Simulation summary

* NaCaGa3P4 (sodium calcium gallium phosphide) (Pmm2, no. 25), temperature: 300: Boltzmann equation in PET-MAD, on a structure that the potential relaxed and DFT didn't relative coherence contribution to the lattice thermal conductivity at 300 K (BTE, machine-learned potential) 1.89 %, Γ_4ph/Γ_total of heat-carrying modes (300 K, BTE, ML potential) 4.7 %, mean free path above which phonons carry half of the heat at 300 K (Boltzmann transport, machine-learned potential) 49.2 nm, lattice thermal conductivity along the a axis at 300 K from the Boltzmann transport equation with a machine learning interatomic potential 9.25 W/m-K, lattice thermal conductivity κ_b at 300 K from BTE calculations with an ML potential 8.41 W/m-K, c-axis lattice thermal conductivity at 300 K from the Boltzmann transport equation with a machine-learned potential 4.51 W/m-K
* Cd2Sn2Sb3 (R-3m): r2SCAN, from the Fermi surface r2SCAN mean plasma frequency ω_p 3.67 eV
* CsRbHf6O13 (cesium rubidium hafnium oxide) (Cm, no. 8), temperature: 300: r2SCAN meta-GGA c-axis κ_lat at 300 K from first-principles Boltzmann transport (r²SCAN) 3.67 W/m-K
* CrTiVO6 (chromium titanium vanadium oxide) (P42nm, no. 102): r2SCAN+U maximum local moment m_max 2.32 μB, J_s 0.39 T, magnetic energy difference ΔE = E_other − E_FM (lowest-energy other order) 6 meV per magnetic atom
* calcium peroxide (CaO2) (Cmce, no. 64), temperature: 600, bands: hse06, doping: 21: r2SCAN's bands fitted to HSE06's (with spin-orbit coupling) bandgap of the input band structure (HSE06 with spin-orbit coupling, negative if the bands overlap) 4.94 eV
* Ag2BiNi2V2O8(AsO4) (C2/c, no. 15): r2SCAN+U (remark: the magnetic order is undecided) J_s 0.00 T
* Nb3InN (Cmcm): r2SCAN meta-GGA ΔH_f -0.6 eV per atom
* Hg2TaNbO6 (P1): r2SCAN with independent particles and HSE06's gap, at 589 nm double refraction at 589 nm (if that is longer than the direct-gap wavelength) 0.428, refractive index at 589 nm (for photon energies below the direct gap) 2.16
* Ba2AuP (Fm-3m): r2SCAN+rVV10 for the defects, against the other code's G0W0 band edges p-type limit of E_F − E_V(G0W0) 0.85 eV, n-type doping limit below the G0W0 CBM -0.38 eV
* Ac2CuO4 (I4/mmm): r2SCAN+U ΔH_f -2.9 eV per atom
* BaPtP2O7 (Pnna, no. 52): r2SCAN+rVV10 net magnetization 0.0 μB per atom
* BeAlAsTe (P3m1, no. 156): r2SCAN meta-GGA density 4.33 g/cc, signed distance to the hull of all other phases (positive above) 28 meV atom⁻¹, cohesive energy per atom 3.65 eV per atom
* intermetallic PbSn (Immm, no. 71): r2SCAN+rVV10 incompressibility 50 GPa
* ordered TiW1.5Mo2.5Re2 (P4/mmm, no. 123): DFT (PBEsol) minimum plasma energy ħω_p over all directions 3.83 eV, largest plasma energy ħω_p along any direction 5.29 eV, unscreened plasma frequency along a 5.29 eV, plasma frequency along the b axis 5.29 eV, intraband plasma frequency for c-axis polarisation 3.83 eV, rms Fermi velocity 4.60 10⁵ m/s
* 2H-MoS2 (P63/mmc), temperature: 300: r2SCAN+D4 maximum directional lattice thermal conductivity at 300 K from the Boltzmann transport equation with r2SCAN 100.66 W/m-K, average lattice thermal conductivity κ_L at 300 K without isotope scattering (Boltzmann transport equation, r2SCAN) 81.59 W/m-K, relative weight of four-phonon processes in the scattering of heat-conducting phonons at 300 K (r2SCAN Boltzmann transport) 1.8 %, Λ at κ_cum/κ_L = 0.5 (r2SCAN phonon BTE, 300 K) 157.5 nm, κ_L along a at 300 K (BTE, r2SCAN) 100.66 W/m-K, BTE-calculated b-direction phonon thermal conductivity κ_ph at 300 K in r2SCAN 100.66 W/m-K; vs measured: thermal conductivity 50 W/(m K) (in the basal plane, bulk)
* Cs2BiSb (P21), temperature: 300: r2SCAN+rVV10 maximum directional lattice thermal conductivity at 300 K from the Boltzmann transport equation with r2SCAN 0.36 W/m-K, average lattice thermal conductivity κ_L at 300 K without isotope scattering (Boltzmann transport equation, r2SCAN) 0.25 W/m-K, relative weight of four-phonon processes in the scattering of heat-conducting phonons at 300 K (r2SCAN Boltzmann transport) 13.0 %, Λ at κ_cum/κ_L = 0.5 (r2SCAN phonon BTE, 300 K) 7.3 nm, κ_L along a at 300 K (BTE, r2SCAN) 0.19 W/m-K, BTE-calculated b-direction phonon thermal conductivity κ_ph at 300 K in r2SCAN 0.36 W/m-K